DFT-PBEsol run on HfZr2 in P6/mmm, (10-11) surface, 10.0 Å film finished: surface energy = 2.0 J/m2
DFT-r2SCAN run on TiTa2W8, (001) film, about 14 Å thick (on the ordered crystal's own axes) finished: density of states within about 0.2 eV of the Fermi level = 0.703 states/eV per atom
DFT-r2SCAN run on (10-10)-oriented Ag2V3S6Te surface in #189, 4.7 Å slab finished: surface energy = 1.0 J/m2
DFT-HSE06 run on Ga3AlPAs3 in Pmm2, Zn substituting for Al, 1 in 4 (remark: doubtful: it includes the strain energy of another functional's geometry) finished: substitution energy = 1.5 eV
DFT-PBEsol run on (11-20)-oriented Sc2PBi surface in #166, 9.5 Å slab finished: density of states within about 0.2 eV of the Fermi level = 0.736 states/eV per atom
rev-vdW-DF2 run on Rb3RhF6 in #164 (remark: doubtful: it includes the strain energy of another functional's geometry) finished: formation energy = -2.4 eV/atom
DFT-r2SCAN run on La2NiAg in P21/m, neutral Ag-on-La antisite (next to 3 Ag and 4 Ni), 32-atom cell finished: density of states within about 0.4 eV of the Fermi level = 0.806 states/eV per atom
DFT-HSE06 run on AlNbC2 in R-3m, (10-10) surface, 9.0 Å film finished: density of states within about 0.2 eV of the Fermi level = 0.236 states/eV per atom
WC run on IrAl3 in #194, Sb at the Ir position, 25% Sb doping finished: density of states within about 0.4 eV of the Fermi level = 0.269 states/eV per atom
HISS+SOC run on WMo3S2Se6 in #6, neutral missing S atom (next to 1 Mo and 2 W), 24-atom supercell finished: calculated widest gap near the Fermi level = 0.766 eV, calculated gap between filled and empty levels = 0.766 eV
DD-r2SCANH run on spinel ZnGa2O4, Re at the Ga position, 25% Re doping finished: calculated widest gap near the Fermi level = 2.241 eV, calculated gap between filled and empty levels = 1.380 eV, net spin moment of the cell = 2 μB, largest spin moment on one atom = 1.903 μB
DFT-r2SCAN run on (11-20)-oriented HfV3C4 surface in #166, 4.5 Å slab finished: density of states within about 0.2 eV of the Fermi level = 0.521 states/eV per atom
DFT-r2SCAN run on (10-10)-oriented C14 TiZn2 surface, 8.6 Å slab finished: surface energy = 1.7 J/m2
DFT-HSE06 run on (100)-oriented Ca6ZnAl surface in #139, 5.3 Å slab finished: work function = 3.0 eV
DFT-HSE06 run on Hg3SSe2 in Cmc21 finished: volume = 28 Å³/atom
DFT-PBEsol run on BaEr2NiO5 in Immm, (100) surface, 3.7 Å film finished: ionization potential = 3.6 eV